First-principles data

An O atom (neighbours Zn at 2.03 Å (which has 4 O), In at 2.15 Å (5 O), In at 2.28 Å (5 O), In at 2.32 Å (5 O); 2.6 Å from the defect) at an O vacancy (charge +2; the missing O was bonded to 4 In and 1 Zn; nearest metals Zn at 2.2 Å, In at 2.5 Å, In at 2.6 Å, In at 2.7 Å and In at 2.8 Å) in amorphous In-Zn oxide (In:Zn = 5:1) (1 eV broadening, energy scale calibrated to ZnO's measured peak) was studied in LAK with a full core hole on r2SCAN geometries (remark: not checked against measurements; a learned potential made the glass), where its O K-edge σ_abs at peak 1 of 3 equals 1.04 Mb, its O K-edge XANES peak height (absolute cross section, 2nd of 3 peaks) equals 0.74 Mb and its peak absorption cross section σ_peak at the oxygen K edge (3rd peak out of 3) equals 0.42 Mb.

Ta(110) slab, initially bare, with O surface coverage of 26.1 atoms per square nanometre (0.92 nm² supercell) was studied in r2SCAN+rVV10 (remark: a rebuilt layer, which a real surface needn't reach), where its ⟨q_Bader⟩ before modification, surface Ta sites taking up 3 added O equals 0.01 e, its Q_Bader (mean, after modification) of surface Ta bonded to 3 added O equals 0.94 e, its initial mean bond distance to back-bonded Ta neighbours, intact bonds, for surface Ta that takes up 3 added O equals 2.841 Å and its average length of the unbroken Ta–Ta back bonds after surface modification, for surface Ta atoms with 3 added O attached equals 2.946 Å.

Within r2SCAN, the point defect C(i) in cubic W (No. 223) (most favorable position, C 5-fold coordinated by W) is found to have a partial charge on carbon from Bader analysis of -1.50 e and a C Bader volume of 9.0 Å3.

Within optB88-vdW on rev-vdW-DF2 geometries, an ordered monolayer of the alcohol C4H10O (R-OH → RO* + H*, R = butyl, H* on a surface anion) on clean monoclinic ZrO2(-111) (molecular coverage 2.25 nm⁻², 1 per periodic cell) (remark: not checked against measurements) is found to have an average reaction energy per adsorbate (uncoated surface and gas as reference, negative = favourable) of -1.91 eV.